Computed values

1. TiGe2O6 [C2/c], substitutional Cl impurity at the O site, at (0.13, 0.48, 0.94), Wyckoff 8f: HSE06 (remark: further charges may be stable) E(+/0) - E_VBM 4.11 eV, donor ionization energy (+/0) 1.01 eV, acceptor ionization energy (0/−) 4.38 eV, E_CBM - E(0/−) 0.74 eV